Computed values

r2SCAN+rVV10 predicts that a cluster of 6 Rh atoms on TiN(111) where the next N layer is replaced in full by O (lowest form found, unreacted with the surface) (remark: this method missed its lab check; rests on an intact structure that is metastable against reacting with the surface; an idealized termination) has a binding energy per atom against isolated adatoms (positive if bound) of 1.19 eV, an energy to detach one atom as an isolated adatom of 1.88 eV, an energy per atom relative to the bulk metal of 2.27 eV, a binding energy per atom against free atoms (positive if bound) of 3.52 eV, an energy to split into adsorbed clusters of 4 and 2 atoms of 3.48 eV and an energy to split into adsorbed clusters of 3 and 3 atoms of 3.83 eV.